Computed values

crystal, space group, system, functional, remark, result
quartz (silica), P3221, "hafnium-hydrogen pair (Hf_Si–H_i), charge +1, C1 symmetry, local vibrational mode: the only one found about its light atoms, mainly a stretch of O-H", RPBE at r2SCAN's lattice, "further local modes may be missing; rough, as the stretch pulls hard on its neighbours", harmonic wavenumber 3203 cm-1
"Si(100)-(2×1) with coadsorbed OH and H (one pair per dimer, all OH along one edge of the dimer row)", -, "gain peak (mostly the O-H stretch of OH bonded to Si) in the infrared difference spectrum (after less before, reacting groups only, field normal to the surface, 20 cm-1 line width) of the step O-H* + HfCl4 → O-HfCl3* + HCl, 1.2 nm² supercell", r2SCAN+rVV10, the product may have lower forms, harmonic wavenumber 3803 cm-1
(0001) surface of β-Si3N4 bearing 6.0 NH2 and 6.0 NH per square nanometer, -, "band of the N-H stretch of hydrogen-bonded NH bonded to Hf and Si (one mode per cell) at the reacting site after the step N-H* + Hf(MeCp)2Me(OMe) → N-Hf(MeCp)2(OMe)* + CH4, 1.5 nm² supercell", r2SCAN+rVV10, such values missed their lab check in r2SCAN+rVV10; the product may have lower forms, harmonic wavenumber 3312 cm-1; harmonic wavenumber with D in place of H 2416 cm-1
baddeleyite-type hafnia, -, "vacancy-hydrogen pair (V_O–H_i), charge +1, at a 3-fold site of O, C1 symmetry, local vibrational mode: the highest of 2", HSE06 at r2SCAN's lattice, the H fills the vacancy, harmonic wavenumber 1348 cm-1